| Compound | Symmetry | Case | Theory | Remark | Result |
|---|---|---|---|---|---|
| C | Fd-3m | Al on C's site next to Al on C's site, charge +1, spin 1/2, about Cs symmetry, nucleus: C with 3 C at 1.50 to 1.53 Å and 1 Al at 1.86 Å, 2.8 Å from the atom with the most spin, mean of 2 alike | DD-PBE0 on HSE06 geometries | - | ¹³C Fermi contact term a 15.4 MHz; dipolar ¹³C hyperfine coupling constant T (A∥ = a_iso + 2T) 8.67 MHz; spin-up minus spin-down electron count in the atom's Voronoi cell 0.069 electrons |
| 4H-SiC | P63mc | Cl on C's site next to N on C's site, 4H polytype, charge -1, spin 1/2, on the hexagonal site of C and the hexagonal site of C, about C1 symmetry, nucleus: C with 4 Si at 1.83 to 1.89 Å, 1.83 Å from the atom with the most spin | r²SCAN on HSE06 geometries | rough, as it's sensitive to the k-mesh; in a test radical the isotropic part was over 25% off the all-electron value | ¹³C Fermi contact term a 32.7 MHz; dipolar ¹³C hyperfine coupling constant T (A∥ = a_iso + 2T) 2.14 MHz |